transition-state theory on HSE06-D3(BJ)//r2SCAN+rVV10 predicts that the reaction O-H* + HfCl4 → O-HfCl3* + HCl on amorphous InGaZnO4 with 6.9 OH/nm² (1.16 nm² surface unit cell, gas-phase pressure of 10 Pa) (remark: r2SCAN+rVV10 missed its lab check on sticking probabilities; includes a rearrangement of the surface; one patch of a glass that a learned potential made; the adsorbed molecule has a nearly broken bond; the slab has a lower form) has a Arrhenius activation energy of the reaction from the adsorbed state (250 °C) of 1.43 eV and a log10 of the rate constant of the reaction from the adsorbed state in s⁻¹ (250 °C) of -1.0.
rev-vdW-DF2//r2SCAN+rVV10 predicts that the reaction HF(g) → HF(surface, split or whole) on rearranged form of amorphous SiO2 with F, after adsorbing 4.1 HF per nm² (1.45 nm² cell) (remark: not checked against measurements; a rebuilt layer, which a real surface needn't reach; one patch of a glass that a learned potential made) has a mean reaction energy (from zero up to this coverage) of -0.68 eV and a mean reaction energy (from 2.8 per nm² up to this coverage) of -0.66 eV.